Calculated properties

- cubic In2O3, pair made of Al at the In position and Al at the In position, charge +1, spin 1/2, on the In site with 6 O at a mean 2.18 Å and the In site with 6 O at a mean 2.19 Å, about C1 symmetry, nucleus: In with 6 O at 2.11 to 2.34 Å, 2.34 Å from the atom with the most spin: PBEsol on HSE06 geometries CQ(¹¹⁵In) 189 MHz, atomic spin population (Voronoi partitioning) -0.003 electrons